{"formula": "CaN2", "sg": "I4/mmm", "xc": "DFT (r2SCAN)", "Ca-site Vzz [×10²¹ V/m²]": -5.12, "ηQ(Ca)": 0.00, "magnitude of the Ca quadrupole coupling constant [MHz]": 5.05, "highest-frequency Ca NQR line [MHz]": 1.08, "N-site Vzz [×10²¹ V/m²]": 0.03}